First-principles data

[r²SCAN+rVV10] I4/mmm OsAl2(101)/P6_3/mmc MoTe2(0001): work of separation = 0.604 J/m², shortest distance across = 2.60 Å, interface dipole = -0.0667 eV
[r²SCAN+rVV10] Fm-3m Ir2P(100)/Fm-3m TaN(100): work of separation = 4.55 J/m², shortest distance across = 2.38 Å, contact potential = 2.01 eV
[r²SCAN+rVV10] P-3m1 SiTe2(01-11)/Pnma SrCaSi(101) (remark: this method failed a lab check: work of separation): work of separation = 1.19 J/m²
[r²SCAN+rVV10] R-3c AlF3(01-12)/Fd-3m Lu2Ti2O7(100): work of separation = 1.49 J/m², shortest distance across = 1.76 Å, interface dipole = 1.57 eV